{"formula": "a free-standing (110) film of 3 cation layers cut from zinc blende (F-43m) GaN", "case": "indexed on a 4.5 × 4.5 × 4.5 Å cell, bare", "xc": "r2SCAN+rVV10", "remark": "not checked against measurements", "surface stress σ_s parallel to the 3.18 Å side of the cell (+ tensile, − compressive) [N/m]": -0.65, "surface stress perpendicular to the 3.18 Å cell edge (tensile positive) [N/m]": 0.76, "magnitude of the surface stress f_xy (x along the 3.18 Å cell edge) [N/m]": 0.00}